DFT results

Within HSE, GaPdHf [P-6m2, #187] is found to have a density of states within about 0.2 eV of the Fermi level of 0.537 states/eV per atom.
Within HISS, AlFe₆Ge [P4/mmm, #123] (remark: doubtful: it relaxed to a cell whose proportions differ from the given one's by over 8%) is found to have a density of states within about 0.2 eV of the Fermi level of 0.383 states/eV per atom, a spin polarisation near the Fermi level of -47.97 % and a largest spin moment on one atom of 3.268 μB.
Within HSE, AuCrHf₂C [P4/mmm, #123] (4 GPa) is found to have a density of states within about 0.2 eV of the Fermi level of 0.372 states/eV per atom.
PbGe₅Si₂ [P3m1, #156] was studied in GFN1-xTB (tight binding), where its density of states within about 0.2 eV of the Fermi level equals 0.104 states/eV per atom.
Within HSE, GaPdSrBa [R3m, #160] (2 GPa) is found to have a density of states within about 0.2 eV of the Fermi level of 0.824 states/eV per atom and a mean Fermi velocity of 3.933 10⁵ m/s.
Within HSE12s, BaAu2Ga2 [I4/mmm] is found to have a density of states within about 0.2 eV of the Fermi level of 0.477 states/eV per atom.
Within WC+SOC, MoIrRuNb [Pmmm, #47] (at the lattice parameters of NbRuIrCo) is found to have a density of states within about 0.2 eV of the Fermi level of 0.919 states/eV per atom and a mean Fermi velocity of 5.815 10⁵ m/s.
Within DFT-LDA, Al₂InPAs₂ [Immm, #71] is found to have a density of states within about 0.2 eV of the Fermi level of 0.374 states/eV per atom.
YC₈ [P6/mmm, #191] was studied in r²SCAN+rVV10, where its density of states within about 0.2 eV of the Fermi level equals 0.169 states/eV per atom.
Within r²SCAN, InAu2Sb [Pm] (+1.5% uniaxial strain along [010], other dimensions held) is found to have a density of states within about 0.2 eV of the Fermi level of 0.389 states/eV per atom, a mean Fermi velocity of 9.371 10⁵ m/s, an energy relative to the unstrained cell of 1.618 meV/atom and a uniaxial stress, positive in tension of 1.438 GPa.
cubic Al₃Ti (uniaxially strained by +1% along [110]) was studied in r²SCAN, where its density of states within about 0.2 eV of the Fermi level equals 0.555 states/eV per atom, its mean Fermi velocity equals 5.376 10⁵ m/s, its energy relative to the unstrained cell equals 0.973 meV/atom and its uniaxial stress, positive in tension equals 1.941 GPa.
Zr2BiSb [R3m] (-1.5% uniaxial strain along [0001]) was studied in r²SCAN+SOC, where its density of states within about 0.2 eV of the Fermi level equals 0.286 states/eV per atom and its mean Fermi velocity equals 2.826 10⁵ m/s.
Mo3GeSi2 [P4/mmm] (on the lattice of Ru3GeSi2) was studied in HSE, where its density of states within about 0.2 eV of the Fermi level equals 0.767 states/eV per atom.
TmBi2O4Br [P4/mmm] was studied in HSE, where its density of states within about 0.2 eV of the Fermi level equals 0.382 states/eV per atom, its spin polarisation near the Fermi level equals -100 % and its largest spin moment on one atom equals 1.944 μB.
Within GGA-PBEsol, Y₄PAsBi₂ [P2/m, #10] is found to have a density of states within about 0.2 eV of the Fermi level of 0.207 states/eV per atom, a shear modulus (Hill average) of 40.68 GPa, a Young's modulus (Hill average) of 102.8 GPa, a Poisson's ratio (Hill average) of 0.264, a longitudinal speed of sound in a polycrystal of 4.273 km/s and a transverse speed of sound in a polycrystal of 2.421 km/s.
Al₂CuPtRu₂ [C2, #5] was studied in HSE03+SOC, where its density of states within about 0.2 eV of the Fermi level equals 0.388 states/eV per atom.
W4Nb3 [R-3m] was studied in DFT-LDA, where its density of states within about 0.2 eV of the Fermi level equals 0.468 states/eV per atom.
InV₂ [I4/mmm, #139] (+3% uniaxial deformation along [001], cell otherwise fixed) was studied in HSE, where its density of states within about 0.2 eV of the Fermi level equals 0.437 states/eV per atom, its mean Fermi velocity equals 5.547 10⁵ m/s, its energy relative to the unstrained cell equals 9.202 meV/atom and its uniaxial stress, positive in tension equals 5.899 GPa.
Pt₅Fe₄ [I4/mmm, #139] was studied in r²SCAN+rVV10, where its density of states within about 0.2 eV of the Fermi level equals 0.820 states/eV per atom, its spin polarisation near the Fermi level equals -55.36 % and its largest spin moment on one atom equals 3.324 μB.
Within DFT-LDA, AlWS₄ [Cmmm, #65] ([100]–[001] shear strain: +5.4%) is found to have a density of states within about 0.2 eV of the Fermi level of 0.603 states/eV per atom, an energy relative to the unstrained cell of 11.59 meV/atom and a shear stress of 3.716 GPa.
Co₂LiGe [Fm-3m, #225] was studied in r²SCAN+rVV10, where its density of states within about 0.2 eV of the Fermi level equals 0.401 states/eV per atom, its mean Fermi velocity equals 5.221 10⁵ m/s, its Drude plasma energy (mean over directions) equals 5.399 eV and its resistivity times mean free path, ρλ (mean over directions) equals 9.569 10⁻¹⁶ Ω m².
Within r²SCAN, MnPd₅ [Cmmm, #65] is found to have a density of states within about 0.2 eV of the Fermi level of 0.738 states/eV per atom, a spin polarisation near the Fermi level of -26.92 % and a largest spin moment on one atom of 4.268 μB.
Bi₂Ni₂LaBa [P-3m1, #164] was studied in GGA-PBEsol, where its density of states within about 0.2 eV of the Fermi level equals 0.850 states/eV per atom, its shear modulus (Hill average) equals 21.11 GPa, its Young's modulus (Hill average) equals 56.93 GPa, its elastic constant C11 equals 100.1 GPa, its elastic constant C12 equals 72.31 GPa and its elastic constant C13 equals 42.75 GPa.
La₂MgN₂ [I4/mmm, #139] was studied in optB86b-vdW, where its density of states within about 0.2 eV of the Fermi level equals 0.379 states/eV per atom.